Simulation summary

formula; symmetry; theory; remark; result
PbTi₃O₇(001) (P2₁/m)/Si(111) (Fd3̄m) heterointerface; -; r2SCAN+rVV10 with HSE06 band edges; -; "valence offset (film less substrate) -2.36 eV; conduction offset (film less substrate) -0.186 eV"
Fm-3m Rh(100) on I41/amd BaCu2O2(001); -; r2SCAN+rVV10; this method failed a lab check: work of separation; work of separation 1.79 J/m²
CaZn₂P₂(0001) (P3̄m1) covered by Ru(0001) (P6₃/mmc); -; r2SCAN+rVV10 with HSE06 band edges; this method failed a lab check: a barrier's change between two metals on one substrate; "electron barrier 0.493 eV; hole barrier 1.00 eV"
CdTe(110) (F4̄3m)/NaHoS₂(101̄4) (R3̄m) heterointerface; -; r2SCAN+rVV10 with HSE06 band edges; 4f levels left out; "valence offset (film less substrate) 0.662 eV; conduction offset (film less substrate) -1.16 eV"
La₂SiO₅(100) (P2₁/c) covered by Pt₂Si(101) (I4/mmm); -; r2SCAN+rVV10 with HSE06 band edges; this method failed a lab check: a barrier's change between two metals on one substrate; "electron barrier 2.88 eV; hole barrier 3.36 eV"
Fm-3m Pt(110) on F-43m VFeSb(110); -; r2SCAN+rVV10; this method failed a lab check: work of separation; work of separation 4.15 J/m²
PtGe(011) (Pnma)/BeSiN₂(100) (Pna2₁) interface; -; r2SCAN+rVV10; this method failed a lab check: work of separation; work of separation 1.78 J/m²
GeTe(100) (Fm3̄m)/BaSnO₃(100) (Pm3̄m) heterointerface, lattice match 3; -; r2SCAN+rVV10 with HSE06 band edges; -; "valence offset (film less substrate) 3.01 eV; conduction offset (film less substrate) 0.712 eV"
Mg(101̄0) (P6₃/mmc)/W₂C(111) (Pbcn) interface, lattice match 3; -; r2SCAN+rVV10; -; "work of separation 3.01 J/m²; shortest distance across 2.20 Å; contact potential -0.841 eV"
F-43m LiAlSi(110) on I-42d CuGaSe2(101); -; r2SCAN+rVV10; -; "work of separation 1.20 J/m²; shortest distance across 2.26 Å; interface dipole -0.368 eV"
SrP₃; C2/m, no. 12; DFT-HSE06; -; "complexity factor of the electrons in HSE06 1.6; electron mass in HSE06, in the lightest direction 0.20 mₑ; electron mass in HSE06, in the heaviest direction 1.31 mₑ; least vertical distance from the electrons' band to the next, near its edge, in HSE06 0.48 eV; assured complexity factor of the electrons in HSE06 1.6; assured density-of-states mass of the electrons in HSE06 0.54 mₑ"
BaBiO₃(001) (C2/m)/Zn₂SnO₄(011) (Imma) [spinel (111)] interface, lattice match 4; -; r2SCAN+rVV10; -; "work of separation 1.49 J/m²; shortest distance across 1.91 Å; interface dipole -3.32 eV"